With DFT-PBEsol, we obtain for Au substituting for Hg in CsCl-type LiHg (Pm-3m) (1 in 16) an average DOS within approximately ±0.4 eV of the Fermi level of 0.296 states/eV per atom.